Simulation summary

Task: estimate the DFT (r2SCAN) result for ClNaO₆Sr₂ (Fm-3m) (remark: doubtful: it includes the strain energy of another functional's geometry).
Answer: formation energy per atom -1.41 eV/atom

Q: What does DFT-PBEsol give for LaLuO3 (P3m1) (remark: doubtful: it includes the strain energy of another functional's geometry)?
A: The formation energy per atom is -3.58 eV/atom.

Task: estimate the PET-OMAD-S (machine-learned potential) result for a 2D slab of alpha-GeSe (1 layer) (remark: doubtful: it includes the strain energy of another functional's geometry).
Answer: formation energy per atom -0.17 eV/atom

Task: estimate the DFT (r2SCAN) result for fluorite-type NiSi₂.
Answer: formation energy per atom -0.35 eV/atom
When it is measured, the formation enthalpy is -87 kJ/mol.

Q: What does DFT-PBE give for AsGa₆Sb₅ (Cm)?
A: The formation energy per atom is -0.18 eV/atom.

Q: What does MACE-MPA-0+D3(BJ) (machine-learned potential) give for ordered K₀.₆Na₀.₄Cl (Immm)?
A: The formation energy per atom is -2.10 eV/atom.

Task: estimate the rev-vdW-DF2 result for ScGeSbTe4 (R3m).
Answer: formation energy per atom -0.31 eV/atom

Task: estimate the PET-OMat-S (machine-learned potential) result for Nb₅S₂Se₂ (C2/m).
Answer: formation energy per atom -0.78 eV/atom

Q: What does SevenNet-l3i5 (machine-learned potential) give for Al₃NiPt (P3m1)?
A: The formation energy per atom is -0.84 eV/atom.

Task: estimate the PW91 result for AsGa₂N (P3m1) (remark: doubtful: it includes the strain energy of another functional's geometry).
Answer: formation energy per atom -0.11 eV/atom

Q: What does MACE-MPA-0 (machine-learned potential) give for BaSr3Sc2Nb2O12 (P4mm)?
A: The formation energy per atom is -3.18 eV/atom.

Task: estimate the PET-OMAD-S (machine-learned potential) result for Zn4S3Se (Cm).
Answer: formation energy per atom -0.78 eV/atom

Q: What does DFT (r2SCAN) give for NaAgSc2Te4 (P4/mmm)?
A: The formation energy per atom is -1.00 eV/atom.

Q: What does r²SCAN+rVV10 give for ordered Sn₀.₅Si₀.₅O₂ (P2)?
A: The formation energy per atom is -2.26 eV/atom.

Q: What does revPBE give for ordered Hf₀.₆Zr₀.₄N (R-3m) (remark: doubtful: it includes the strain energy of another functional's geometry)?
A: The formation energy per atom is -1.76 eV/atom.

Q: What does DFT-PBEsol give for TiSiN2O (Cc)?
A: The formation energy per atom is -1.76 eV/atom.